DFT results

According to DFT (PBEsol), Zr5FePt2 (100) (Pbam) (thickness t = 7.2 Å) has a surface energy of 1.6 J/m2.
At the DFT (r2SCAN) level, a neutral magnesium vacancy defect (VMg) (site 1 of 2) in ordered Mg0.75Cd0.25F2 (Cmmm) (24 atoms/cell) shows a net spin moment of the cell of 2 μB and a largest spin moment on one atom of 0.284 μB.
According to r2SCAN+rVV10, FeIrB (010) (Fdd2) (thickness t = 9.7 Å) has a net magnetic moment of 1.0 μB/atom.
According to hybrid DFT (HSE06), BaAg4As2 (001) (P4_2/mnm) (thickness t = 6.4 Å) (remark: doubtful: it includes the strain energy of another functional's geometry) has a surface energy of 0.7 J/m2.
At the hybrid DFT (HSE06) level, a substitutional vanadium impurity at the tantalum site (site 2 of 2) in orthorhombic Ta3N5 (site fraction 1/18) shows a substitution energy of 1.7 eV.
At the r2SCAN+SOC level, Sc4ZrN5 (010) (Immm) (thickness t = 8.9 Å) shows a calculated band gap of 0.0 eV.
At the DFT (r2SCAN) level, Ag substituting for Os in Os2B3 (P63/mmc) (1 in 16) shows a density of states within about 0.4 eV of the Fermi level of 0.176 states/eV per atom.
At the MACE-MPA-0 (machine-learned potential) level, a substitutional hafnium impurity at the lutetium site (HfLu) in LuPtAl (Pnma) (site fraction 1/8) shows a substitution energy of 0.6 eV.
At the HISS level, Zn2ZrGe2 (001) (Cmcm) (thickness t = 7.6 Å) shows a calculated band gap of 0.0 eV.
According to hybrid DFT (HSE06), MoIr5 (010) (C2/m) (thickness t = 5.8 Å) has a calculated band gap of 0.0 eV.
At the r2SCAN+rVV10 level, IrNiO4 (I41md) shows a density of states within about 0.4 eV of the Fermi level of 0.447 states/eV per atom, a spin polarisation near the Fermi level of 16.04 % and a largest spin moment on one atom of 1.076 μB.
At the DFT (r2SCAN) level, ScTi2N2 (Immm) shows a volume of 12 Å³/atom.
At the DFT (PBEsol) level, MgPt2Si2 (010) (C2/m) (thickness t = 13.7 Å) shows a surface energy of 2.1 J/m2.
According to HSEsol, RbKAu2 (Amm2) has a calculated smallest direct gap of 0.241 eV.
According to SevenNet-l3i5 (machine-learned potential), Pd2InGa2 (Cm) has a volume of 18 Å³/atom.
At the BLYP level, Pd8Si2P (110) (C2/m) (thickness t = 11.6 Å) shows a density of states within about 0.2 eV of the Fermi level of 0.380 states/eV per atom.